| Compound | Space group | Case | Theory | Remark | Result |
|---|---|---|---|---|---|
| cubic Laves phase TaCr2 | - | zirconium atom occupying a chromium lattice site (ZrCr), site fraction 1/16 | r2SCAN | - | lattice parameter a 6.965 Å; average bond length at the dopant site (6 nearest neighbors) 2.575 Å; relative change in volume per atom 3.130 % |
| triclinic In5SnSbAs2Te | P1, triclinic | - | BEEF-vdW | doubtful: it includes the strain energy of another functional's geometry | mixing energy relative to In5SnSb3Te and In5SnAs3Te in the P1 structure 2.615 meV atom⁻¹ |
| tetragonal Sc3Pd2Cu | P4/mmm, tetragonal | (110) facet, thickness t = 4.6 Å | PBEsol | - | work function 3.43 eV |
| orthorhombic ordered Cs0.5Rb0.5F2 | Cmmm, orthorhombic | - | r2SCAN | - | bulk modulus 22 GPa |